DFT results

With transition-state theory on r²SCAN+rVV10, we obtain for ethanol adsorbed on bare W(110) slab (1.13 nm² supercell) an Arrhenius activation energy of molecular desorption at 250 °C of 1.04 eV, a log10 of the prefactor of molecular desorption in s⁻¹ at 250 °C of 16.3, a decadic logarithm of the molecular desorption rate constant in s⁻¹ at 150 °C of 4.0, a decadic logarithm of the molecular desorption rate constant in s⁻¹ at 250 °C of 6.3, a decadic logarithm of the molecular desorption rate constant in s⁻¹ at 350 °C of 7.9 and a decadic logarithm of the molecular desorption rate constant in s⁻¹ at 450 °C of 9.1.
With transition-state theory on rev-vdW-DF2//r²SCAN+rVV10, we obtain for bis(ethylcyclopentadienyl)ruthenium adsorbed on a full inhibitor layer of butylamine (bound by BuNH2 → C4H11N*; 1.7 per nm²), less one molecule per cell, on amorphous Si3N4 with 4.3×10¹⁴ cm⁻² NH2 and 4.3×10¹⁴ cm⁻² NH (1.16 nm² supercell) (remark: not checked against measurements; one patch of a glass that a learned potential made; the slab has a lower form; with estimated vibrations) an Arrhenius activation energy of molecular desorption at 250 °C of 0.82 eV, a decadic logarithm of the molecular desorption rate constant in s⁻¹ at 150 °C of 8.4, a decadic logarithm of the molecular desorption rate constant in s⁻¹ at 250 °C of 10.3 and a decadic logarithm of the molecular desorption rate constant in s⁻¹ at 350 °C of 11.6.